[HSE] CsErZnTe₃ in Cmcm, no. 63 (remark: 4f levels left out): calculated least direct gap = 2.11 eV; vs lab value: band gap = 2.12 eV (orthorhombic, approximate)
[r²SCAN, against HSE06's band edges] Sr3W2O9 in C2/c, interstitial Be: defect's deepest level, from the nearer band edge = 0.85 eV
[r²SCAN] LiCaIr₄Ge₄ in P4/mmm, no. 123: density = 10.48 g/cm³, energy above competing phases = 34 meV/atom, cohesive energy = 5.32 eV/atom, states at Fermi level = 0.34 per eV per atom
[r²SCAN] BiSc₃Te₂ in R-3m, no. 166, (01-12)-oriented surface: adsorption energy of whole H2 in r2SCAN = -0.24 eV